With r2SCAN meta-GGA, we obtain for lead replacing tin in SnGeSi₁₀ [#25] (1 in 4) an a of 3.923 angstrom, a lattice parameter b of 3.927 angstrom, a c-axis length of 16.73 angstrom, an average bond length at the dopant site (4 nearest neighbors) of 2.590 angstrom and a relative change in mean atomic volume of 0.309 %.
Calculations on a neutral N vacancy (next to 2 Ca, 3 Hf and 1 Sc) in CaScHf2N4 [Imma] (32-atom cell) with r2SCAN meta-GGA yield a DOS near EF (about ±0.4 eV) of 0.188 states/eV per atom.
With r2SCAN meta-GGA, we obtain for MoNiCu(112̄0) [#187] (6.1 Å film) a ⟨dNN⟩ of 2.427 angstrom, a geometric slab thickness excluding atomic radii of 4.343 angstrom and a smallest interatomic separation of 2.330 angstrom.
Calculations on cubic barium stannate with GGA-PBEsol yield an optical absorption threshold at 10 per micron of 4.754 eV, a spectral reflectance at 589 nm of 15.34 %, a n(589 nm) of 2.266, a k at 589 nm of 0.199, a n(193 nm) of 2.492 and a k at 193 nm of 0.909. In experiments on it, the refractive index is 1.94 (cubic perovskite, single crystal, at 1000 nm).
With DD-RSH-CAM, we obtain for a neutral H interstitial in RbLiSnF6 [P312] (27-atom cell) (remark: doubtful) a calculated largest energy gap near the Fermi level of 5.652 eV.
Calculations on neutral interstitial oxygen in ScBiRu₂O₆ [#146] (30-atom cell) with GGA-PBEsol (remark: doubtful: the average over energy may be far from the value at the Fermi level itself, and can even change the other way) yield a DOS near EF (about ±0.4 eV) of 0.555 states/eV per atom.
With HSE06 hybrid DFT, we obtain for HgGeSe(1 0 0) [#31] (9.7 Å film) a calculated E_gap of 0.78 eV.
Calculations on Ir₄AgRh₂ [#38] with DFT-LDA yield a DOS near EF (about ±0.4 eV) of 1.186 states/eV per atom.